DFT results

Calculations on YPb2 in Cmcm (-0.75% biaxial strain in the (100) plane) with LDA yield a density of states within about 0.2 eV of the Fermi energy of 0.511 states/eV per atom.